Calculated properties

We ran HSE06 on r2SCAN geometries on an In atom (bonded to 4 O; to 5 O without the defect; 2.15 Å from the defect) at an O vacancy holding one H (charge +1; as H on metal; the missing O was bonded to 2 In and 2 Ga; nearest metals In at 2.2 Å, Ga at 2.4 Å, Ga at 2.4 Å, In at 2.8 Å and Ga at 3.4 Å) in amorphous In-Ga oxide (In:Ga = 1:1) (remark: such values missed their lab check, which had only other elements; a learned potential made the glass) and found that its QCC C_Q for In-115 is -145 MHz.
When an In atom (bonded to 6 O at 2.11 to 2.47 Å) in amorphous phase of In-Ga-Zn-O with 3:1:1 cation stoichiometry (pristine, quenched model 3) is calculated with r2SCAN with semicore states (remark: such values missed their lab check, which had only other elements; a learned potential made the glass), the QCC C_Q for In-115 is 356 MHz.